Compound; Space group; System; Theory; Remark; Mean electron mass [electron masses]
ordered Ge₀.₅Si₀.₅O₂; P2₁, No. 4; -; PBE; -; 0.57
SnCsICl₂; P4/mmm, No. 123; -; RPBE; -; 0.10
ordered In₀.₂₅Al₀.₇₅P; Amm2, No. 38; -; PBEsol; -; 0.33
In3GaSe2S2; P3m1; -; LDA; -; 0.10
Sc2TaNbO8; P-1; 2 + 2 superlattice; PBE; doubtful; 2.14
Mg₂PbHgSe₄; P3m1, No. 156; (2,2) superlattice; MS2; -; 0.15
Y2TaNbO8; P1; 1 + 1 superlattice; PBE; -; 1.80
HfGeSi₂O₈; Pmm2, No. 25; (2,2) superlattice; PBEsol; -; 0.40
Al2PAs; R3m; -; LDA; -; 0.31
AlBNAs; P3m1, No. 156; -; PBE; -; 0.26
ordered MgS₀.₅Te₀.₅; R3m, No. 160; -; PBEsol; -; 0.22
Sn₄SSeTe₂; Pm, No. 6; -; GLLB-SC; -; 0.25
ordered SrSe₀.₅S₀.₅; P4/nmm, No. 129; (2,2) superlattice; PBE; doubtful; 0.40
Cd₂Pb₂Se₂TeS; Pc, No. 7; (2,2) superlattice; PBEsol; -; 0.19
InGa₂N₃; P3m1, No. 156; -; PBE; doubtful: the gap is so narrow that the bands may be inverted; 0.05
AlGaInAs₃; Pm, No. 6; (1,1) superlattice; PBEsol; -; 0.03
Y₂AgRbF₈; P2/m, No. 10; (1,1) superlattice; PBEsol; -; 0.65
LiNaAs₂Se₄; Cm, No. 8; (1,1) superlattice; PBEsol; doubtful; 0.12
SnHfPbBaO₆; P4/mmm, No. 123; (2,2) superlattice; SCAN; -; 0.43
rhombohedral perovskite AlBiO₃; -; -; RPBE; -; 0.41
ZnMgPI; Pc, No. 7; (2,2) superlattice; WC; -; 0.18
AlInN2; Cm; -; r2SCAN; -; 0.18
LuScO₃; P3m1, No. 156; -; PBE; -; 1.04
AgNaCl₂; P4/nmm, No. 129; (2,2) superlattice; r2SCAN; -; 0.39
ordered Al₀.₅Ga₀.₅P; P-4m2, No. 115; (2,2) superlattice; PBE; doubtful; 0.36
GaAlPAs; P-4m2, No. 115; (2,2) superlattice; LDA; -; 0.30
2H-tungsten(IV) selenide; -; -; optB88-vdW; -; 0.54
PtKCsC₂; P2/m, No. 10; (1,1) superlattice; rSCAN; -; 0.25
ZnCd₃TeSSe₂; Pm, No. 6; (3,3) superlattice; PBE; doubtful: the cells may differ in a second way, such as a distortion that only some of them made, so their differences needn't come from the stated change; 0.08
rock-salt CaTe; Fm-3m; -; PBE; -; 0.33
Sn₃HfSe₄S₄; R3m, No. 160; (1,1) superlattice; r2SCAN; -; 0.39
GaAlLa₂O₆; P4/mmm, No. 123; (1,1) superlattice; PBEsol+D3; -; 0.53